compound, space group, method, remark, highest zone-center phonon [cm⁻¹]
Li2CuAs, F-43m, r2SCAN+rVV10, without LO-TO splitting, 407
rubidium tribromide, R-3m, r2SCAN, without LO-TO splitting, 170
TlAuSe, Cmcm, r2SCAN+rVV10, without LO-TO splitting, 227
AuNa₂As, Cmcm, r2SCAN, without LO-TO splitting, 232
trisodium niobate, Pmn2₁, r2SCAN, without LO-TO splitting, 818
HfCs₃Te₃I, P6₃, r2SCAN+rVV10, without LO-TO splitting, 168
Li₄BH₁₀N₃, I2₁3, r2SCAN, without LO-TO splitting, 3497
Nb₂K₂Si₃O₁₂, P2₁3, r2SCAN, without LO-TO splitting, 1130
barium aluminum tantalate, Fm-3m, r2SCAN, without LO-TO splitting, 782
ThBaN₂, P6₃/mmc, r2SCAN, without LO-TO splitting, 497
α-titanium nitride bromide, Pmmn, r2SCAN+rVV10, without LO-TO splitting, 660
Li₇Na₂As₃, P4/mmm, r2SCAN, without LO-TO splitting, 433
TlCsSe, P6₃mc, r2SCAN, without LO-TO splitting, 141
CaBa₂I₃Br₃, P-62m, r2SCAN+rVV10, without LO-TO splitting, 134
sodium beryllium borate fluoride, Cc, r2SCAN+rVV10, without LO-TO splitting, 1423
ScSbO3, Pnma, r2SCAN, without LO-TO splitting, 590
CaGeO3 perovskite, Pnma, r2SCAN, without LO-TO splitting, 794
NaAuS2, C2/m, r2SCAN, without LO-TO splitting, 341
WNa₄O₅, P-1, HSE06, without LO-TO splitting, 814
thallium lead trichloride, Cmcm, r2SCAN+rVV10, without LO-TO splitting, 233
TaTlF₆, R-3, HSE06, without LO-TO splitting, 693
SnHgRb₂Se₄, I-42m, r2SCAN, without LO-TO splitting, 237
LuOF, R-3m, r2SCAN+rVV10, without LO-TO splitting, 538
V₂ScCs₃O₈, P-3m1, r2SCAN, without LO-TO splitting, 920